According to r2SCAN+SOC, a neutral As-site vacancy (site 1 of 2) in triclinic Sc6SbAs3S2 (space group P-1) (simulation box of 36 atoms) has an electronic density of states near the Fermi level (within about 0.4 eV) of 0.383 states/eV per atom. According to r²SCAN, triclinic AgAu3O4 (space group P-1) has an electronic density of states near the Fermi level (within about 0.4 eV) of 0.254 states/eV per atom and an alloy formation enthalpy from the C2/c parent compounds AuO and AgO of -19.02 meV/atom. According to r²SCAN, monoclinic Ti3Co2Ni (space group C2/c) has an electronic density of states near the Fermi level (within about 0.4 eV) of 0.619 states/eV per atom and an alloy formation enthalpy from the Immm parent compounds TiCo and TiNi of -3.210 meV/atom. At the GGA-PBEsol level, neutral N at an interstitial site in triclinic Nb5Mo5Si6 (space group P1) (simulation box of 32 atoms) shows an electronic density of states near the Fermi level (within about 0.4 eV) of 0.584 states/eV per atom. According to LDA, orthorhombic Ti3VC3 (space group Cmcm) has an electronic density of states near the Fermi level (within about 0.4 eV) of 0.466 states/eV per atom. At the GGA-PBEsol level, trigonal Ni7PdSe8 (space group P-3m1) shows an electronic density of states near the Fermi level (within about 0.4 eV) of 0.677 states/eV per atom and an alloy formation enthalpy from the P63/mmc parent compounds PdSe and NiSe of 13.26 meV/atom. At the r²SCAN level, Au substituting for Cu in Ni2CuAl3 (space group P4/mmm) (1 in 4) shows an electronic density of states near the Fermi level (within about 0.4 eV) of 0.293 states/eV per atom. According to r2SCAN+SOC, Sn substituting for Ge in HfPdGe (space group P63mc) (1 in 12) has an electronic density of states near the Fermi level (within about 0.4 eV) of 0.238 states/eV per atom. According to HISS, orthorhombic Ta2NbW6Al3 (space group Immm) (remark: doubtful: it relaxed to a cell whose proportions differ from the given one's by over 8%) has an electronic density of states near the Fermi level (within about 0.4 eV) of 0.440 states/eV per atom and an alloy formation enthalpy from the Fm-3m parent compounds TaW2Al and NbW2Al of 2.512 meV/atom. At the r2SCAN+D3(BJ) level, a neutral Mg-site vacancy (11-fold site) in hexagonal SrMg6Au4 (space group P-6m2) (simulation box of 33 atoms) shows an electronic density of states near the Fermi level (within about 0.4 eV) of 0.394 states/eV per atom. According to r2SCAN+SOC, Hf substituting for Zr in ZrTa3C4 (space group Pmmm) (1 in 4) has an electronic density of states near the Fermi level (within about 0.4 eV) of 0.305 states/eV per atom. According to r2SCAN+rVV10, a Pb-for-Ta substitution in 2H-TaSe2 (space group P63/mmc) (25% Pb substitution) has an electronic density of states near the Fermi level (within about 0.4 eV) of 0.670 states/eV per atom.